Computed values

crystal  space group  case  theory  longest distance from Fe to its first shell of neighbours [Å]  change in volume [%]
FeB4  Pnnm  at 10 GPa  DFT-PBEsol  2.204  -3.253